DFT results

Compound & Symmetry & Theory & Volume per atom [A^3/atom] \\
\hline
Tl$_3$F$_7$ & C2/c, #15 & r2SCAN+rVV10 & 16 \\
BaMn$_4$GeSe$_3$ & Amm2, #38 & r2SCAN & 26 \\
Mg$_2$Ni$_3$Be & R$\bar{3}$m, #166 & r2SCAN & 12 \\
CsAgPdCl$_6$ & F$\bar{4}$3m, #216 & r2SCAN & 28 \\